Computed values

| crystal | symmetry | system | method | result |
|---|---|---|---|---|
| tetragonal LuNi2Si2 | I4/mmm | +2% uniaxial strain along [100] | HSE03+SOC | volume 14.5 Å³ per atom |
| monoclinic Pb3GeSSe3 | Cm | on the lattice of Pb3SnSSe3 | DFT-r2SCAN | lowest optical phonon at the zone centre (negative if imaginary) -54.33 cm⁻¹ |
| orthorhombic Ti3Mo3Si4 | Amm2 | - | DFT-PBEsol | lowest optical phonon at the zone centre (negative if imaginary) 128.4 cm⁻¹ |
| tetragonal beryllium telluride | P4_2/mnm | - | DFT-r2SCAN | median energy of the optical transitions 5.632 eV |
| tetragonal RhCu2In | P4/mmm | - | DFT-HSE06 | energy of formation -0.28 eV per atom |
| tetragonal Na2AgAsSe4 | I-4 | on the lattice of Na2AgAsS4 | BEEF-vdW | computed band gap 0.53 eV |
| Sr2HgAs2 | Cmc21 | - | PET-MAD-S 1.6 (machine-learned potential) | shear modulus (Hill average) 23.06 GPa; Young's modulus (Hill average) 58.05 GPa; highest zone-centre vibration of the computed cell 169.9 cm⁻¹; Poisson's ratio (Hill average) 0.259; longitudinal speed of sound in a polycrystal 3.422 km/s; transverse speed of sound in a polycrystal 1.953 km/s |
| tetragonal Ca2NiN2 | I4/mmm | - | DFT-r2SCAN | largest spin moment on one atom 1.125 μB |